DFT results

* Si, Te-Te pair (Te_Si–Te_Si), energetically preferred configuration in each charge state: HSE (remark: a charge isn't stable at this strain) (+1/0) transition level above the valence band maximum under +2% biaxial (001) in-plane strain, for the lowest-energy orientation 0.849 eV
* cubic Y2O3 (space group Ia-3, #206), Ge-Ge pair (Ge_Y–Ge_Y), energetically preferred configuration in each charge state: HSE (remark: it may have changed its form; not checked against measurements) (0/-2) transition level above the valence band maximum under +2% biaxial (001) in-plane strain, for the lowest-energy orientation 3.926 eV